Compound; Case; Theory; Remark; Result
Si segregated at the Σ9 (114)[1-10] symmetric tilt grain boundary in fcc Ir; area per solute atom of 1.25 nm²; GGA-PBEsol; "only its sign in r2SCAN was checked against measurements; the parted cell's thin grains changed as it relaxed"; solute-induced change in the work of separation per solute atom in the Rice-Wang model, lowest-energy site on either fracture surface (negative = embrittling) -0.91 eV
interstitial C at the (112)[1-10] symmetric tilt grain boundary in θ-CuAl2; area per solute atom of 0.83 nm²; GGA-PBEsol; "not checked against measurements; the fracture surfaces are metastable"; solute-induced change in the work of separation per solute atom in the Rice-Wang model, solute staying where cleavage leaves it (negative = embrittling) 0.00 eV
In segregated at the Σ9 (221)[1-10] symmetric tilt grain boundary in bcc Mo; area per solute atom of 0.89 nm²; RPBE; only its sign in r2SCAN was checked against measurements; solute-induced change in the work of separation per solute atom in the Rice-Wang model, lowest-energy site on either fracture surface (negative = embrittling) -1.34 eV
interstitial N at the coincidence interface of tetragonal MoSi2(110) with two sheets of graphene; one solute atom per 0.71 nm², matched at 4:13 surface cells, rotated by 13.9°, graphene strained by 2.1% and 1.8%; r2SCAN+rVV10; "the same calculation in r2SCAN missed its lab check; an idealized interface, with no sites tried inside the graphene"; "Rice-Wang strengthening energy η per solute atom (η < 0 for embrittlement, solute on the graphene side after separation) 5.63 eV; change in the work of separation per area (solute on the graphene fracture surface) 1.28 J/m²"